formula & space group & method & remark & highest Γ-point phonon frequency [cm^-1] \\
\hline
NaLiBe2P2 & P-3m1 & MACE-MPA-0+D3(BJ) (machine-learned potential) & without LO-TO splitting & 642 \\
TiRuAgAl & I-4m2, #119 & GGA-PBEsol & without LO-TO splitting & 323 \\
Sc2IrAl & P4/mmm, #123 & GGA-PBEsol & without LO-TO splitting & 291 \\
Sc4Au3In & R-3m, #166 & GGA-PBEsol & without LO-TO splitting & 221 \\